Computed values

zinc-blende GaAs (F-43m), gallium–selenium defect pair (Ga_As–Se_As), charge -1, atom: Se with 4 Ga at 2.51 to 2.65 Å, part of the defect
functional: PBEsol ΔSCF on r2SCAN geometries
remark: such values missed their lab check, which had only other elements; one k-point can split like atoms by about 0.3 eV
Se 3d core-level binding energy shift relative to substitutional Se on the As site in charge state +1: -0.54 eV

zinc-blende ZnSe, hydrogen interstitial defect (H_i), charge +1, atom: Se with 1 H at 1.48 Å and 3 Zn at 2.53 Å, 1.5 Å from the defect
functional: PBEsol ΔSCF on r2SCAN geometries
remark: such values missed their lab check, which had only other elements
EB(Se 3d) − EB(Se 3d, perfect crystal): 1.27 eV